Simulation summary

Task: estimate the hybrid DFT (HSE06) result for CoNi₁₂Ag₃ in P4/mmm (remark: doubtful: the cells may be in different spin or electronic states, so their differences needn't come from the stated change).
Answer: magnetic moment 0.66 μB per atom

Q: What does DFT (r2SCAN) give for gamma′-Ni₃Al in Pm3̄m (-1.6% [111] uniaxial strain)?
A: The magnetic moment is 0.22 μB per atom.
In the lab, unstrained Ni3Al (L12, Pm-3m) shows a saturation moment per atom of 0.0575 μB.

Task: estimate the LDA (VWN) result for CoPt in Pmma (at 20 GPa).
Answer: magnetic moment 1.08 μB per atom
Experiment gives CoPt (CuAu type, P4/mmm) at ambient pressure a saturation moment per atom of 1 μB (0 K, ordered state).

Task: estimate the DFT (r2SCAN) result for antifluorite K₂OsBr₆ (under uniaxial strain of +2% in the [111] direction, other dimensions fixed).
Answer: magnetic moment 0.22 μB per atom

Q: What does vdW-DF-cx give for MnRu₂PtNi₄ in P4/mmm (with the lattice vectors of MnCo₂PtNi₄)?
A: The magnetic moment is 0.19 μB per atom.

Q: What does v2-sregTM give for GdCdAsO in P4/nmm (on the lattice of GdZnAsO)?
A: The magnetic moment is 1.75 μB per atom.

Task: estimate the DFT (PBEsol) result for TiCoPtAl in F-43m.
Answer: magnetic moment 0.40 μB per atom

Q: What does HLE17 give for V2Sn3Se10 in P-3m1 (at 4 GPa) (remark: doubtful: the run may have ended in a false, metastable or unconverged electronic or spin state)?
A: The magnetic moment is 0.15 μB per atom.